First-principles data

At the r2SCAN meta-GGA level, InAlGa2O6 (Cm) shows an a of 11.38 angstrom, a lattice constant b of 3.113 angstrom, a c of 6.632 angstrom, a theoretical density of 5.611 g cm⁻³, a mean NN distance of 1.860 angstrom and an interaxial angle β in the conventional cell of 108.2 degrees.

According to GGA-PBE, GeSb2Se4 (I-4m2) has a volume of 27 Å³ per atom.

At the PBE+D3(BJ) level, Nb2Se3Te (P3m1) (remark: doubtful) shows an average DOS within approximately ±0.4 eV of the Fermi level of 0.772 states/eV per atom.

At the GGA-PBE level, BaPbSn2O6 (P4/mmm) (remark: doubtful: it includes the strain energy of another functional's geometry) shows a heat of formation of -1.7 eV/atom.

According to DFT-LDA, copper aluminate spinel has a magnetization M of 0.1 Bohr magnetons per atom.

At the DFT-LDA level, SRO (Pm-3m) (on the lattice of SrNbO3) shows a magnetization M of 0.3 Bohr magnetons per atom. In the lab, unstrained SrRuO3 (GdFeO3-type orthorhombic perovskite, Pnma) shows a saturation moment per atom of 0.32 μB (approximate).

According to PBE+U, BaCoPO5 (C2) has a largest on-site spin moment of 2.930 μB.

According to DFT-LDA, Ba2TiSnO6 (P4/mmm) (-2% biaxial strain in the (110) plane) has a calculated E_g of 1.8 eV.

At the r2SCAN meta-GGA level, zinc chromite (Fd-3m) (remark: not the ground state) shows a largest on-site spin moment of 2.452 μB.

At the GGA-PBEsol level, La2V2O7 (Fd-3m) shows a volume of 12 Å³ per atom.

According to r2SCAN meta-GGA, SnSi7 (P3m1) (on the lattice of GeSi7) has a mean NN distance of 2.336 angstrom and an average distance from the Sn site to its 4 nearest neighbors of 2.476 angstrom.

According to r²SCAN+SOC, Ba2HfPbO6 (P4/mmm) (-2.4% uniaxial strain along [001]) has a calculated E_g of 1.1 eV.